crystal; space group; system; theory; IP [eV]
InGaAlAs3; P3m1; (11-20) surface, 8.3 Å film; hybrid DFT (HSE06); 5.52